DFT results

- a free-standing (010) film of 6 cation layers cut from polar orthorhombic (Pca21) HfO2, polar axis c, with 2 NH3 taken up on each face per 26 Å² cell: one-shot HSE06 on r2SCAN+rVV10 orbitals and geometries (remark: not checked against measurements; the bare film is only metastable; sensitive to the arrangement of H) ΔIP vs. bare film (bulk VBM reference, mean of both surfaces) -3.34 eV
- a free-standing (010) film of 6 cation layers cut from polar orthorhombic (Pca21) ZrO2, polar axis c, with 2 H2O taken up on each face per 27 Å² cell: r2SCAN+rVV10 (remark: not checked against measurements; the bare film is only metastable; sensitive to the arrangement of H) ΔIP vs. bare film (bulk VBM reference, mean of both surfaces) -0.45 eV
- unsupported (011) nanosheet comprising 8 cationic layers of orthorhombic Pca21-Hf0.5Zr0.5O2, Ps ∥ c, alternate-plane Hf/Zr order, 1 × (3 O substituted by 2 N) per face per 37 Å² cell: one-shot HSE06 on r2SCAN+rVV10 orbitals and geometries (remark: not checked against measurements; the bare film is only metastable) ΔIP vs. bare film (bulk VBM reference, mean of both surfaces) 0.46 eV